DFT results

BEEF-vdW run on Ba2Pt3 [C2/c], neutral Pt vacancy (site 2 of 2), 30-atom cell finished: density of states within about 0.4 eV of the Fermi level = 0.389 states/eV per atom
LDA run on L12 VCo₃, cadmium dopant on a cobalt site, 1 in 24 finished: density of states within about 0.4 eV of the Fermi level = 1.018 states/eV per atom
r2SCAN+SOC run on Sr₂CuO₃ [Immm, orthorhombic], zirconium dopant on a copper site, 1 in 5 finished: density of states within about 0.4 eV of the Fermi level = 0.245 states/eV per atom
MVS run on YAgAl [P31m, trigonal] finished: density of states within about 0.4 eV of the Fermi level = 0.506 states/eV per atom
vdW-DF-cx run on α-Sn [Fd-3m] finished: density of states within about 0.4 eV of the Fermi level = 0.088 states/eV per atom
GGA-PBEsol run on Sc₃Zn₂In [P4/mmm, tetragonal], tungsten dopant on a scandium site (8-fold site), 1 in 12 finished: density of states within about 0.4 eV of the Fermi level = 0.684 states/eV per atom
HSE06 run on Ta4CuTe4Se4 [I-4m2], W substituting for Ta, 1 in 8 finished: density of states within about 0.4 eV of the Fermi level = 0.347 states/eV per atom
HSE03 run on V3B2 [P4/mbm], Ir substituting for V (12-fold site), 1 in 18 finished: density of states within about 0.4 eV of the Fermi level = 0.330 states/eV per atom